When the removal of one surface atom as GeF(g) on HF-covered Ge(100), 1.6 molecules/nm² adsorbed on the clean p(2×2) buckled-dimer reconstruction (cell area 1.28 nm²) is calculated with r2SCAN+rVV10 (remark: not checked against measurements; an upper bound), the minimum removal energy over the sites sampled, any ligands coming from the surface is 4.83 eV.
We ran rev-vdW-DF2//r2SCAN+rVV10 on the removal of one surface atom as RuBr3(g) on initially bare Ru(0001), after adsorbing 11.9 Br per nm² (0.76 nm² cell) (remark: not checked against measurements; a rebuilt layer, which a real surface needn't reach; an upper bound) and found that its minimum removal energy over the sites sampled, any ligands coming from the surface is 2.32 eV.
We ran rev-vdW-DF2//r2SCAN+rVV10 on the removal of one surface atom as SiBr(g) on Si0.5Ge0.5(100)(2×1) with one H per dimer atom, after H-to-Br exchange of 4.9 H/nm² (cell area 1.23 nm²) (remark: not checked against measurements; an upper bound; one random arrangement of the alloy) and found that its minimum removal energy over the sites sampled, any ligands coming from the surface is 5.05 eV.
We ran RPBE//r2SCAN+rVV10 on the removal of one surface atom as SiH4(g) on initially bare CoSi2(111), ending in a Si-Co-Si trilayer, after adsorbing 16.4 H per nm² (cell area 1.10 nm²) (remark: not checked against measurements; an upper bound) and found that its minimum removal energy over the sites sampled, any ligands coming from the surface is 0.78 eV.
We ran rev-vdW-DF2//r2SCAN+rVV10 on the removal of one surface atom as MgBr2(g) on initially bare MgO(100) with 0.7 O per nm² removed and 2 Br put in place of each (cell area 1.41 nm²) (remark: not checked against measurements; an upper bound) and found that its minimum removal energy over the sites sampled, any ligands coming from the surface is 5.14 eV.
We ran rev-vdW-DF2//r2SCAN+rVV10 on the removal of one surface atom as RuCl(g) on initially bare RuO2(110) with 3.4 O per nm² removed and 2 Cl put in place of each (cell area 1.18 nm²) (remark: not checked against measurements; an upper bound; its electronic state is in doubt) and found that its minimum removal energy over the sites sampled, any ligands coming from the surface is 7.58 eV.
We ran RPBE//r2SCAN+rVV10 on the removal of one surface atom as AlH3(g) on H adsorbed on clean Al(100), coverage 6.3 nm⁻² (cell area 1.27 nm²) (remark: not checked against measurements; an upper bound) and found that its minimum removal energy over the sites sampled, any ligands coming from the surface is 1.15 eV.
When the removal of one surface atom as MoF4(g) on F adsorbed on clean Mo(110), coverage 14.3 nm⁻² (cell area 0.84 nm²) is calculated with r2SCAN+rVV10 (remark: not checked against measurements; an upper bound), the minimum removal energy over the sites sampled, any ligands coming from the surface is 6.50 eV.
When the removal of one surface atom as Pd(g) on Cl adsorbed on clean Pd(110), coverage 9.3 nm⁻² (cell area 0.86 nm²) is calculated with rev-vdW-DF2//r2SCAN+rVV10 (remark: not checked against measurements; a rebuilt layer, which a real surface needn't reach; an upper bound; its electronic state is in doubt; r2SCAN+rVV10's magnetism here may be an artefact), the minimum removal energy over the sites sampled, any ligands coming from the surface is 4.27 eV.
When the removal of one surface atom as H2O(g) on hydroxylated rutile SnO2(110), with 4.7 terminal OH and 4.7 bridging OH per nm², after adsorbing 1.6 HCl per nm² (cell area 1.29 nm²) is calculated with r2SCAN+rVV10 (remark: not checked against measurements; an upper bound; sensitive to the slab's thickness), the minimum removal energy over the sites sampled, any ligands coming from the surface is 0.96 eV.
We ran rev-vdW-DF2//r2SCAN+rVV10 on the removal of one surface atom as SiF4(g) on (101)-oriented α-cristobalite SiO2 whose surface, originally holding 4.9 F/nm², has lost 3.7 O/nm² and gained 2 F for every O lost (cell area 1.63 nm²) (remark: not checked against measurements; an upper bound) and found that its minimum removal energy over the sites sampled, any ligands coming from the surface is 1.71 eV.
We ran rev-vdW-DF2//r2SCAN+rVV10 on the removal of one surface atom as AlCl3(g) on AlN(10-10), with one NH2 on each top Al and one H on each top N, after replacing 6.5 NH2 per nm² by Cl (cell area 0.93 nm²) (remark: not checked against measurements; an upper bound) and found that its minimum removal energy over the sites sampled, any ligands coming from the surface is 6.00 eV.
When the removal of one surface atom as NH3(g) on GaN (0001) face bearing H2O on one in four first-layer Ga atoms and OH on all the others, once it has adsorbed 3.8 HCl/nm² (cell area 1.05 nm²) is calculated with rev-vdW-DF2//r2SCAN+rVV10 (remark: not checked against measurements; a rebuilt layer, which a real surface needn't reach; an upper bound; the polar slab has an unscreened field; the starting surface has a lower form), the minimum removal energy over the sites sampled, any ligands coming from the surface is 2.22 eV.
We ran RPBE//r2SCAN+rVV10 on the removal of one surface atom as Ir(g) on S adsorbed on clean Ir(111), coverage 15.7 nm⁻² (cell area 0.76 nm²) (remark: not checked against measurements; a rebuilt layer, which a real surface needn't reach; an upper bound) and found that its minimum removal energy over the sites sampled, any ligands coming from the surface is 6.50 eV.
When the removal of one surface atom as GaCl3(g) on Cl-substituted a-InGaZnO4 (initially bare, 3.4 O nm⁻² replaced, 2 Cl for each) (cell area 1.16 nm²) is calculated with r2SCAN+rVV10 (remark: not checked against measurements; a rebuilt layer, which a real surface needn't reach; an upper bound; one patch of a glass that a learned potential made), the minimum removal energy over the sites sampled, any ligands coming from the surface is 3.27 eV.
We ran r2SCAN+rVV10 on the removal of one surface atom as ZnCl2(g) on initially bare wurtzite ZnO(10-10), after replacing 1.5 O per nm² by 2 Cl each (1.34 nm² cell) (remark: not checked against measurements; an upper bound) and found that its minimum removal energy over the sites sampled, any ligands coming from the surface is 3.95 eV.
We ran RPBE//r2SCAN+rVV10 on the removal of one surface atom as TiCl4(g) on initially clean rutile TiO2(110) with 5.2 O atoms per nm² each replaced by 2 Cl atoms (cell area 1.15 nm²) (remark: not checked against measurements; a rebuilt layer, which a real surface needn't reach; an upper bound; sensitive to the slab's thickness) and found that its minimum removal energy over the sites sampled, any ligands coming from the surface is -0.65 eV.
We ran rev-vdW-DF2//r2SCAN+rVV10 on the removal of one surface atom as CuI(g) on I adsorbed on clean Cu(110), coverage 8.4 nm⁻² (cell area 0.72 nm²) (remark: not checked against measurements; a rebuilt layer, which a real surface needn't reach; an upper bound) and found that its minimum removal energy over the sites sampled, any ligands coming from the surface is 2.52 eV.
When the removal of one surface atom as SiBr2(g) on Br-exchanged Si(111):H (one H per top Si atom) with 2.6 H per nm² converted to Br (cell area 1.15 nm²) is calculated with RPBE//r2SCAN+rVV10 (remark: not checked against measurements; an upper bound), the minimum removal energy over the sites sampled, any ligands coming from the surface is 5.32 eV.
We ran HSE06//r2SCAN+rVV10 on the removal of one surface atom as AlCl3(g) on HCl-adsorbed a-Al2O3 (9.9 HCl/nm², initially bare surface) (cell area 1.11 nm²) (remark: not checked against measurements; a rebuilt layer, which a real surface needn't reach; an upper bound; one patch of a glass that a learned potential made) and found that its minimum removal energy over the sites sampled, any ligands coming from the surface is 1.53 eV.
When the removal of one surface atom as Ni(g) on H adsorbed on clean Ni(111), coverage 14.4 nm⁻² (cell area 0.62 nm²) is calculated with rev-vdW-DF2//r2SCAN+rVV10 (remark: not checked against measurements; an upper bound; its electronic state is in doubt), the minimum removal energy over the sites sampled, any ligands coming from the surface is 5.90 eV.
When the removal of one surface atom as NH3(g) on initially bare β-Si3N4(10-10), after adsorbing 6.8 HF per nm² (1.32 nm² cell) is calculated with rev-vdW-DF2//r2SCAN+rVV10 (remark: not checked against measurements; a rebuilt layer, which a real surface needn't reach; an upper bound), the minimum removal energy over the sites sampled, any ligands coming from the surface is 0.55 eV.
We ran r2SCAN+rVV10 on the removal of one surface atom as In(g) on InP(110) surface carrying 2.7 adsorbed fluorine atoms per nm², with no adsorbates beforehand (cell area 1.47 nm²) (remark: not checked against measurements; a rebuilt layer, which a real surface needn't reach; an upper bound) and found that its minimum removal energy over the sites sampled, any ligands coming from the surface is 4.23 eV.
We ran r2SCAN+rVV10 on the removal of one surface atom as H2O(g) on initially clean monoclinic ZrO2(-111) with 3.0 HBr per nm² adsorbed (cell area 1.33 nm²) (remark: not checked against measurements; a rebuilt layer, which a real surface needn't reach; an upper bound) and found that its minimum removal energy over the sites sampled, any ligands coming from the surface is 1.35 eV.
We ran RPBE//r2SCAN+rVV10 on the removal of one surface atom as Ni(g) on NiAl(110) surface carrying 1.1 adsorbed oxygen atoms per nm², with no adsorbates beforehand (cell area 0.92 nm²) (remark: not checked against measurements; an upper bound) and found that its minimum removal energy over the sites sampled, any ligands coming from the surface is 4.66 eV.
We ran r2SCAN+rVV10 on the removal of one surface atom as CH(g) on initially clean diamond(100)-(2×1) with symmetric dimers after adsorption of 2.0 H atoms per nm² (cell area 1.01 nm²) (remark: not checked against measurements; an upper bound; its electronic state is in doubt; r2SCAN+rVV10's magnetism here may be an artefact) and found that its minimum removal energy over the sites sampled, any ligands coming from the surface is 10.11 eV.
When the removal of one surface atom as Ag(g) on Br adsorbed on clean Ag(100), coverage 18.1 nm⁻² (cell area 1.33 nm²) is calculated with r2SCAN+rVV10 (remark: not checked against measurements; a rebuilt layer, which a real surface needn't reach; an upper bound), the minimum removal energy over the sites sampled, any ligands coming from the surface is 3.97 eV.
We ran rev-vdW-DF2//r2SCAN+rVV10 on the removal of one surface atom as H2O(g) on initially clean bixbyite Y2O3(111) after adsorption of 3.1 HF/nm² (cell area 1.94 nm²) (remark: not checked against measurements; an upper bound) and found that its minimum removal energy over the sites sampled, any ligands coming from the surface is 1.47 eV.
When the removal of one surface atom as W(g) on O adsorbed on clean W(110), coverage 10.6 nm⁻² (cell area 0.85 nm²) is calculated with r2SCAN+rVV10 (remark: not checked against measurements; an upper bound), the minimum removal energy over the sites sampled, any ligands coming from the surface is 10.45 eV.
When the removal of one surface atom as Ti(g) on TiN(100) surface carrying 5.6 adsorbed oxygen atoms per nm², with no adsorbates beforehand (cell area 0.71 nm²) is calculated with r2SCAN+rVV10 (remark: not checked against measurements; a rebuilt layer, which a real surface needn't reach; an upper bound), the minimum removal energy over the sites sampled, any ligands coming from the surface is 11.77 eV.
When the removal of one surface atom as HfBr4(g) on rearranged form of bare monoclinic HfO2(001), after adsorbing 5.7 HBr per nm² (1.05 nm² cell) is calculated with HSE06//r2SCAN+rVV10 (remark: not checked against measurements; a rebuilt layer, which a real surface needn't reach; an upper bound), the minimum removal energy over the sites sampled, any ligands coming from the surface is 2.74 eV.
We ran RPBE//r2SCAN+rVV10 on the removal of one surface atom as SiF(g) on 4H-SiC(0001), with one H on each top Si atom, after adsorbing 1.0 HF per nm² (cell area 0.98 nm²) (remark: not checked against measurements; a rebuilt layer, which a real surface needn't reach; an upper bound; on the hexagonally stacked one of this polytype's two terraces) and found that its minimum removal energy over the sites sampled, any ligands coming from the surface is 8.49 eV.